Calculated properties

| Crystal | Symmetry | Case | Theory | Remark | Result |
|---|---|---|---|---|---|
| delta′-Ti2N | - | -3% biaxial strain in the (100) plane | PBEsol | - | density of states within about 0.2 eV of the Fermi level 0.453 states/eV per atom; energy relative to the unstrained cell 29.06 meV/atom; mean in-plane stress, positive in tension -12.93 GPa |
| Al2 Ga2 N5 Y1 | R3m, #160 | on the lattice of ScAl2Ga2N5 | r2SCAN | without LO-TO splitting | highest zone-center phonon frequency 845 cm-1 |
| Au1 Ir1 S2 | R-3m, #166 | +1% uniaxial strain along [0001] | HSE06 | - | volume 19 Å³/atom |
| Ir1 Ti1 V2 | F-43m, #216 | - | r2SCAN | - | density of states within about 0.2 eV of the Fermi level 0.749 states/eV per atom; mean Fermi velocity 3.683 10⁵ m/s; Drude plasma energy (mean over directions) 4.840 eV; resistivity times mean free path, ρλ (mean over directions) 10.56 10⁻¹⁶ Ω m² |